diamond cubic Si (space group #227), N-Se pair (N$_{Si}$–Se$_{Si}$), in its lowest form at each charge | DD-r2SCAN | lowest diagonal component of the elastic dipole tensor in its principal axes, for charge state +1 and a Fermi level at the valence band edge (positive if it swells the crystal): -18.1 eV | middle eigenvalue of the elastic dipole tensor, charge state +1, E$_F$ at the valence band maximum (positive for lattice expansion): -18.1 eV | maximum principal elastic dipole, charge +1, E$_F$ − E$_{VBM}$ = 0 (positive for expansion): 5.9 eV